Computed values

When O2 on a monolayer of Re on Os(0001) at -4.25% strain, with oxygen at 3/4 ML is calculated with BEEF-vdW (Quantum ESPRESSO) (remark: may be unconverged), the work function prior to adsorption of O<sub>2</sub> is 6.60 eV.
When O<sub>2</sub> on O-covered Re(0001) (θ<sub>O</sub> = 3/4 ML) at a strain of -4.5% is calculated with BEEF-vdW (Quantum ESPRESSO) (remark: may be unconverged), the work function prior to adsorption of O<sub>2</sub> is 6.68 eV.
We ran HSE06 (VASP) on O<sub>2</sub> on Ir(111) precovered with 1/2 ML O (remark: may be unconverged) and found that its work function prior to adsorption of O<sub>2</sub> is 6.43 eV.
We ran BEEF-vdW (Quantum ESPRESSO) on O2 on a monolayer of Os on Rh(111), with oxygen at 3/4 ML (remark: may be unconverged) and found that its work function prior to adsorption of O<sub>2</sub> is 6.27 eV.
When O<sub>2</sub> on Pd(111) precovered with 1/2 ML O is calculated with the mean of r²SCAN and BEEF-vdW (remark: may be unconverged), the work function prior to adsorption of O<sub>2</sub> is 6.43 eV.